film of cubic VN(100) on orthorhombic SrSnO$_{3}$(010) | r2SCAN+rVV10 (remark: this method failed a lab check: work of separation) | work of separation (WoS) 2.19 J/m2